First-principles data

| compound | symmetry | case | method | remark | result |
|---|---|---|---|---|---|
| rhombohedral AlIn4PSb4 | R3m | - | r2SCAN+SOC | doubtful: the gap is so narrow that the bands may be crossed or inverted | calculated minimum direct band gap 0.086 eV |
| rhombohedral Ge3Si2 | R3m | - | HSE06 | - | lattice parameter a 3.941 Å; c-axis length 48.21 Å; ρ 4.211 g/cm^3; ⟨d_NN⟩ 2.397 Å; d_min(Ge–first shell) 2.402 Å; longest center-to-vertex distance in the Ge coordination polyhedron 2.459 Å |
| orthorhombic I4Li2Mg | Cmmm | - | r2SCAN | - | average electron effective mass 0.45 m_0 |
| Sn2Cd2Se3Te | C2/m | - | r2SCAN | - | ΔE_f -0.5 eV/atom |
| tetragonal Co2GeNi | P4/mmm | - | PBEsol | doubtful: it relaxed to a cell whose proportions differ from the given one's by over 8% | elastic tensor component C12 176.6 GPa; elastic tensor component C13 178.1 GPa; elastic tensor component C33 277.8 GPa; elastic tensor component C44 137.3 GPa; maximum site-projected spin moment 0.891 Bohr magnetons; Poisson's ratio ν_H in the Hill approximation 0.309 |
| monoclinic Ge3Se8Sr2 | C2/m | - | MS1 | - | calculated minimum direct band gap 0.228 eV |
| Y3Ta2N5O2 | I4/mmm | at 5 GPa | HSE06 | - | volume strain ε_V -2.131 % |
| Y2FeAu | P4/mmm | +0.75% biaxial strain in the (001) plane | r2SCAN | - | D(E) averaged from about 0.2 eV below to about 0.2 eV above E_F 0.913 states/eV per atom; mean Fermi velocity ⟨v_F⟩ 3.716 10⁵ m/s; spin polarization near the Fermi level -27.83 % |
| monoclinic C4H7N3S2 | P2_1/c | - | rVV10 | doubtful: the cells may differ in a second way, such as a distortion that only some of them made, so their differences needn't come from the stated change | V/N 11 Å^3/atom |
| tetragonal AgCu | P4/mmm | - | HSE06 | doubtful: it includes the strain energy of another functional's geometry | ΔE_f 0.1 eV/atom |
| Sc2TaCo | Imm2 | +1% biaxial strain in the (010) plane | HSEsol | - | V/N 18 Å^3/atom |
| orthorhombic In3LaPd2RhY2 | Amm2 | - | WC | - | reflectance at 589 nm 49.46 %; n(589 nm) 2.941; imaginary refractive index (589 nm) 2.783; n(193 nm) 1.235; imaginary refractive index (193 nm) 1.773 |
| rhombohedral CaCl6Li2Pb | R3 | -3% uniaxial strain along [0001] | HSE06 | - | calculated bandgap 5.1 eV |
| B2 CoGa | Pm-3m | at 20 GPa | vdW-DF3-opt2 | - | D(E) averaged from about 0.2 eV below to about 0.2 eV above E_F 0.633 states/eV per atom; mean Fermi velocity ⟨v_F⟩ 2.818 10⁵ m/s |
| In3PAsSb | Pm | -2.4% uniaxial strain along [100] | SCAN | - | reflectance at 589 nm 39.50 %; n(589 nm) 3.968; n(193 nm) 1.028; imaginary refractive index (193 nm) 2.322 |
| SrMnSi | P4/nmm | - | PBEsol+SOC | - | calculated bandgap 0.0 eV |